DFT results

Formula, Symmetry, System, Theory, Result
Ta17S2, "I4/mmm, #139", -, r2SCAN+rVV10, formation enthalpy -0.23 eV per atom
half-Heusler LiMgAs, -, -, hybrid DFT (HSE06), computed minimum direct band gap 2.55 eV
Pt7IrO15F, "Pm, #6", -, B3LYP, crystal density 11.27 g/cm^3; formation energy with respect to competing phases 52 meV/atom
LaCu16Be7AlGe7Se32, "P-42m, #111", -, hybrid DFT (HSE06), computed bandgap 0.92 eV
Mg5TeSe3S, "P21, #4", -, DFT (r2SCAN), compression modulus 48 GPa
Ni3Rh2O6, "C2/m, #12", -, r2SCAN+U, atomic volume 10.3 Å^3/atom
GaAl2N3, Cmc21, -, "a calculation of effective masses (r2SCAN on HSE06's structure, without spin-orbit coupling)", absolute CBM offset between spin channels 0.00 eV; CB to CB+1 separation ΔE at the CBM k-point 1.69 eV; minimum VB1–VB2 splitting over states near the VBM 0.03 eV; m_h* along the lightest direction 0.51 m0; highest hole effective mass in any crystal direction 2.99 m0; energy separation between the VBM and the opposite-spin valence band edge 0.00 eV
Hf3C2N, "P-3m1, #164", -, DFT (r2SCAN), net magnetic moment μ 0.00 μB per atom
VSbO4, C2/c, -, "the RPA on parting layers (on PBEsol's orbitals, with r2SCAN+rVV10's spacing and relaxation)", E_exf (RPA) 29.4 meV/Å^2
Na8Bi7SbO24, "R3, #146", -, hybrid DFT (HSE06), formation enthalpy -1.16 eV per atom
Ni2ZrSb, "Fm-3m, #225", -, DFT (r2SCAN), shear modulus 39 GPa; Young's modulus of elasticity 109 GPa
Ruddlesden-Popper Ba2SnO4, -, -, DFT (r2SCAN), net magnetic moment μ 0.00 μB per atom
Cu2AlO2(BO3), P21/c, -, hybrid DFT (HSE06), net magnetic moment μ 0.00 μB per atom
SiTeS, "Cc, #9", -, r2SCAN+rVV10, atomic volume 27.9 Å^3/atom
Ga7Se10, "R32, #155", -, DFT (r2SCAN), atomic volume 25.9 Å^3/atom
NaLi2TaSi4O12, P21, -, DFT (r2SCAN), formation enthalpy -2.88 eV per atom
Ga2Hf5N3, "R-3m, #166", -, DFT (r2SCAN), compression modulus 186 GPa
CdZnBe2Te4, I-4, -, hybrid DFT (HSE06), N_v*K* for holes (HSE06) 1.5; m_h* in the lightest direction (HSE06) 0.45 m0; maximum effective mass of holes over all directions with the HSE06 hybrid functional 0.47 m0; minimum vertical separation between the two highest valence bands near the VBM (HSE06) 0.02 eV; assured N_v*K* for holes (HSE06) 1.5; assured hole density-of-states effective mass (HSE06) 0.59 m0
CrTiN2, I41/amd, -, DFT (r2SCAN), net magnetic moment μ 0.56 μB per atom
In2Se5, "C2/m, #12", -, r2SCAN+rVV10, compression modulus 23 GPa
ZrTa2Be2C4, "R-3m, #166", -, DFT (r2SCAN), compression modulus 271 GPa
Ca4Cd3ZnHf8O24, P-1, (001) surface, DFT (r2SCAN), ionization potential 6.81 eV
AgPb3BiTe5, "Cm, #8", -, r2SCAN+rVV10, computed minimum direct band gap 0.52 eV
CeN2, "C2/c, #15", -, DFT (r2SCAN), compression modulus 124 GPa